A film, in (11-20) orientation, of gadolinium sesquioxide (thickness of about 7 Å, with substitution of the outermost Gd by Sc) was studied in GGA-PBEsol, where its electron affinity equals 2.33 eV.